Compound; Symmetry; System; Theory; Result
Cu2ZnSnSe3Te; #8; (001) biaxial strain, ε = -2.4%; PET-MAD-S 1.6 (machine-learned potential); lowest zone-centre optic mode frequency (negative when imaginary) 57.10 cm^-1
BaSeBr; #71; -; DFT-PBEsol; "lowest zone-centre optic mode frequency (negative when imaginary) 43.36 cm^-1; mean electronic dielectric constant ε∞ 4.060; orientationally averaged refractive index in the long-wavelength limit 2.015"
Zn3Se2Te; #44; -; PET-MAD-S 1.6 (machine-learned potential); "lowest zone-centre optic mode frequency (negative when imaginary) 64.21 cm^-1; κl,avg (300 K) 13.74 W/(m·K); κl,avg (300 K, no isotope scattering) 14.41 W/(m·K)"
Mg2Rh4GaSi; #123; -; DFT-PBEsol; "lowest zone-centre optic mode frequency (negative when imaginary) 131.7 cm^-1; phonon resistivity ρph perpendicular to c at room temperature 4.029 μΩ-cm; phonon-limited resistivity along the c axis at room temperature 4.185 μΩ-cm; electron-phonon coupling constant λ 0.067; electron mean free path λ (300 K) 52.00 nm"
AgCdGaSe3; #8; -; DFT-r2SCAN; lowest zone-centre optic mode frequency (negative when imaginary) 27.39 cm^-1
CuCd2GaSe4; #82; -; DFT (LDA); lowest zone-centre optic mode frequency (negative when imaginary) 48.80 cm^-1
CdHg5S2Se4; P1; -0.5% biaxial strain in the (001) plane; DFT-r2SCAN; lowest zone-centre optic mode frequency (negative when imaginary) 18.76 cm^-1
Cu2ZnSiSe2Te2; Fmm2; +2% uniaxial strain along [001], other dimensions held; DFT-r2SCAN; lowest zone-centre optic mode frequency (negative when imaginary) 59.04 cm^-1
ordered Mg0.5Cd0.25Hg0.25Te; #156; +2% equibiaxial strain in (0001), other strain components zero; SevenNet-l3i5+D3(BJ) (machine-learned potential); lowest zone-centre optic mode frequency (negative when imaginary) 20.33 cm^-1
ordered Mg0.5Zn0.5GeAs2; #82; -; DFT-PBEsol; lowest zone-centre optic mode frequency (negative when imaginary) 61.09 cm^-1
ordered Ba0.25Ca0.75ZnGe; #12; -2.4% axial strain in the [001] direction; DFT-PBEsol; lowest zone-centre optic mode frequency (negative when imaginary) 51.15 cm^-1
ordered Na0.5Li0.5ScTe2; #82; -; DFT-PBEsol; "lowest zone-centre optic mode frequency (negative when imaginary) 33.76 cm^-1; mean electronic dielectric constant ε∞ 5.666; orientationally averaged refractive index in the long-wavelength limit 2.380; optical anisotropy Δn (ne − no) 0.028"
hcp Ar; #194; under 8 GPa pressure; PET-OMat-S+D3(BJ) (machine-learned potential); lowest zone-centre optic mode frequency (negative when imaginary) 80.91 cm^-1
MnPtNi4; #65; +1.5% axial strain in the [100] direction; SevenNet-l3i5 (machine-learned potential); lowest zone-centre optic mode frequency (negative when imaginary) 116.1 cm^-1
Mg2In; #71; -; DFT-r2SCAN; lowest zone-centre optic mode frequency (negative when imaginary) 97.40 cm^-1
PdAl2; #225; -; DFT-PBEsol; lowest zone-centre optic mode frequency (negative when imaginary) 242.6 cm^-1